First-principles data

AlSiTe3 in P-31m; r2SCAN+rVV10; atomic volume 29.2 A^3/atom
LiYSiO4 in Pnma; r²SCAN; atomic volume 11.9 A^3/atom